DFT results

We ran DFT-PBEsol on ZrTa2Fe3 (P4/mmm, tetragonal) ((001)-plane biaxial strain: +2.4%) and found that its magnetization M is 0.3 μ_B/atom.
When LuTaO4 (Cmc2_1, orthorhombic) (+3% [001] uniaxial strain) is calculated with TASK, the direction-averaged hole mass mh (harmonic mean) is 1.971 m_e.